First-principles data

| Compound | System | Theory | Result |
|---|---|---|---|
| chd adsorbed on Al/Ru-terminated RuAl(110) | chd: 1,3-cyclohexadiene | rev-vdW-DF2 | nearest-neighbour C_ads–Ru_surf distance 2.23 angstrom; d<sub>max</sub>(C-C) within the adsorbate 1.54 angstrom |
| CHOH adsorbed on Ru(10-15) precovered with 1.2 dmpd per nm² | 1.69 nm² cell, dmpd: 2,4-dimethylpentadienyl | rev-vdW-DF2 | nearest-neighbour C_ads–Ru_surf distance 2.03 angstrom; intramolecular C–H bond length of the adsorbed species 1.11 angstrom; intramolecular C–O bond length of the adsorbed species 1.39 angstrom; intramolecular O–H bond length of the adsorbed species 0.99 angstrom |